DFT results

silicon, tellurium–vacancy pair (TeSi–VSi), net charge -1, electron spin 1/2, roughly Cs local symmetry; DD-PBE0 on HSE06 geometries; total silicon spin population 0.98 electrons; total tellurium spin population 0.02 electrons